Simulation summary

a C vacancy with added 4 H near the interface of SiO2 on the polar faces of 4H-SiC, 3.8 Å into the 4H-SiC from interface 1, the Si face, (0001), of 4H-SiC against SiO2 by DFT (r2SCAN) (remark: one site in one model; shallow levels aren't counted) → stable charge state q at E_F = E_V (4H-SiC) 2 e, stable defect charge in the n-type limit (E_F = E_CBM) of 4H-SiC 0.00 e